DFT results

Calculations on WPt [Pmma] (on the lattice of VPt) with PBEsol yield a mean Fermi velocity of 4.272 10⁵ m/s. With HSE06, we obtain for AlAg [I41/amd] (same cell size and shape as AgIn) (remark: doubtful) a mean Fermi velocity of 9.972 10⁵ m/s. Calculations on SnPd2Ag [P4mm] with r2SCAN (remark: doubtful) yield a mean Fermi velocity of 6.121 10⁵ m/s. Calculations on ZnLi3 [P4/mmm] with r2SCAN (remark: doubtful) yield a mean Fermi velocity of 6.575 10⁵ m/s.